PBEsol predicts that GaScO3 in C2/m has a calculated E$_{g}$ (direct) of 3.326 eV.

GW (G0W0 from LDA) gives Cu$_{2}$Se in Pn$\bar{3}$m, #224 a calculated E$_{g}$ (direct) of 2.593 eV. In experiments on Cu2Se (fluorite, Fm-3m), the band gap is 1.2 eV (300 K, direct, uncertain).

PBE0 gives Pb$_{2}$ZrTiO$_{6}$ in P4mm, #99 a calculated E$_{g}$ (direct) of 4.873 eV.

PBE0 predicts that CaPbTi$_{2}$O$_{6}$ in Pmm2, #25 has a calculated E$_{g}$ (direct) of 5.115 eV.

GW (G0W0 from PBE) predicts that ordered Al$_{0.5}$Ga$_{0.5}$As in Pmn2$_{1}$, #31 has a calculated E$_{g}$ (direct) of 1.673 eV.

HSE06 predicts that AuAsO2 in R-3m has a calculated E$_{g}$ (direct) of 2.663 eV.

PBE0@PBE predicts that CsSrCl$_{3}$ in Cm, #8 (+0.75% axial strain in the [100] direction) has a calculated E$_{g}$ (direct) of 7.345 eV.

PBEsol predicts that YLuTa2O8 in C2 has a calculated E$_{g}$ (direct) of 4.045 eV.

WC predicts that ordered Ga$_{0.5}$Al$_{0.5}$N in P3m1, #156 (-3% equibiaxial strain in (0001)) has a calculated E$_{g}$ (direct) of 2.910 eV.

GW (G0W0 from PBE) predicts that ZnSe has a calculated E$_{g}$ (direct) of 2.111 eV. When it is measured, the band gap is 2.7 eV (zincblende, 298 K).

HSE06@PBE predicts that BiSbS$_{3}$ in C2, #5 has a calculated E$_{g}$ (direct) of 1.830 eV.

GW (G0W0 from PBE) predicts that SiGe3C4 in P-43m (+3% biaxial strain in the (111) plane) has a calculated E$_{g}$ (direct) of 2.167 eV.

PBE predicts that CdZrO$_{3}$ in R3c, #161 has a calculated E$_{g}$ (direct) of 2.497 eV.

HSE06@PBE predicts that InGaO3 in Cm (+3% uniaxial strain along [010], other dimensions held) has a calculated E$_{g}$ (direct) of 2.749 eV. Measurements on unstrained InGaO3 (β-Ga2O3 type, C2/m) find a band gap of 3.3 eV (approximate).

PBEsol predicts that NaBaZrBiO$_{6}$ in F$\bar{4}$3m, #216 (+1% biaxial strain parallel to (001), zero out-of-plane strain) has a calculated E$_{g}$ (direct) of 1.256 eV.

r2SCAN predicts that Ca$_{2}$TiZrO$_{6}$ in P4/mmm, #123 has a calculated E$_{g}$ (direct) of 2.994 eV.